{"compound": "the aqueous equilibrium [Ni(H2O)6]²⁺ + C6H5O3⁻ ⇌ [Ni(C6H5O3)(H2O)4]⁺ + 2 H2O", "system": "ligand, in any protonation state: maltolate", "method": "PBE0-D3(BJ)/SMD//B3LYP-D4 with no outer waters", "remark": "the same calculation in ωB97M-V/SMD missed its lab check; the method's mean absolute error on like measurements is 8.8 log units", "log10 of the binding constant at 25 °C": 15.9}
{"compound": "reaction Mo(C6H6)2* → Mo(cyclo[CCHCHCHCHCH])(C6H6)* + H* on Mo(110) precovered with 1.7 C6H6 per nm²", "system": "simulation cell of 1.75 nm² in the surface plane", "method": "r2SCAN+rVV10//rev-vdW-DF2", "remark": "the same calculation in rev-vdW-DF2 missed its lab check on clean surfaces' barriers; any barrier to entering the layer is left out", "energy of the transition state relative to the gas-phase reactant [eV]": -1.03}